At the r²SCAN+rVV10 level, amorphous In93Sn7 oxide (remark: a learned potential made the glass) shows a density of 6.913 g/cm³, a Young's modulus of 115.833 GPa, a mean coordination of the cations of 5.677, a mean bond length of 2.161 Å and a formation energy of -1.783 eV/atom.